Calculated properties

[r2SCAN+U] cubic CaCu₃O₄ (space group Pm-3n): mean linear CTE at 300 K (r2SCAN+U, full QHA) = 8.9 10⁻⁶/K, r²SCAN+U fraction of the positive part of CTE(300 K) compensated by modes with γi < 0 = 0.00 %
[r2SCAN+U] cubic Li₃VO₄ (lithium orthovanadate) (space group P-43m): mean linear CTE at 300 K (r2SCAN+U, full QHA) = 15.0 10⁻⁶/K, r²SCAN+U fraction of the positive part of CTE(300 K) compensated by modes with γi < 0 = 2 %
[r2SCAN+U] cubic Cu₃Ge₂Nb₂O₁₂ (space group Pn-3): mean linear CTE at 300 K (r2SCAN+U, full QHA) = 5.5 10⁻⁶/K, r²SCAN+U fraction of the positive part of CTE(300 K) compensated by modes with γi < 0 = 0.00 %